Computed values

Compound  Space group  Method  Compression modulus [GPa]
ZnCuTiMg  F-43m  SevenNet-l3i5 (machine-learned potential)  89
Ir5Co3  P4/mmm  SevenNet-l3i5 (machine-learned potential)  272